DFT results

| compound | space group | method | result |
|---|---|---|---|
| NASICON Ti2(PO4)3 | - | HSE06 | average volume per atom 13.7 Å³ per atom |
| Mg30CdZnO32 | P4/mmm, no. 123 | r²SCANh | net magnetic moment μ 0.00 μB per atom |